crystal & symmetry & method & theoretical band gap Eg [eV] \\
\hline
ordered Hf₀.₅Zr₀.₅O₂ & I4₁/a & DFT-PBEsol & 4.30 \\